First-principles data

- hexagonal sodium antimonide, +2% biaxial strain parallel to (0001), zero out-of-plane strain: r2SCAN meta-GGA calculated smallest direct gap 0.923 eV; vs measured: Na3Sb (hexagonal, Na3As type, P63/mmc): band gap = 1.1 eV (n-type)
- K2Te (Fm-3m), at 3 GPa: DFT-LDA calculated smallest direct gap 2.664 eV
- AlSc2N3 (P-3m1, no. 164), under biaxial strain of +1% in the (10-10) plane: PBE0 calculated smallest direct gap 3.760 eV
- MgO (Fm-3m), -1.2% biaxial strain in the (001) plane: HSE06@PBE calculated smallest direct gap 6.603 eV; vs measured: unstrained MgO (rocksalt, Fm-3m): band gap = 7.5 eV (approximate value)
- PdS (palladium sulfide) (P4_2/mmc, no. 131), lattice fixed to that of PtS: SCAN (remark: doubtful: the gap is so narrow that the bands may be crossed or inverted) calculated smallest direct gap 0.128 eV; vs measured: PdS (P42/m): band gap = 1.6 eV (approximate, n-type)
- CdBeSSe (P3m1, no. 156), under biaxial strain of -2.4% in the (0001) plane: GW (G₀W₀@PBE) calculated smallest direct gap 1.659 eV
- LiAlSi (F-43m): HSE06 hybrid DFT calculated smallest direct gap 2.307 eV
- ordered CdS0.5Te0.5 (P-4m2, no. 115), under biaxial strain of -0.75% in the (001) plane: HSE06@PBE calculated smallest direct gap 1.212 eV